Simulation summary

Y₂CaO₄ (space group Fd-3m, no. 227) | GGA-PBEsol | calculated density 4.306 g/cc | avg. NN distance r_NN 2.271 Å | cell parameter a 9.545 Å | ⟨d_NN⟩ (Y site, 6-fold coordination) 2.269 Å
Ge2Sb2Se5 (space group P-3m1), P-3m1 order with 14% unlike pairs | revTPSS | density of states N(E) averaged over approximately E_F ± 0.4 eV 0.191 states/eV per atom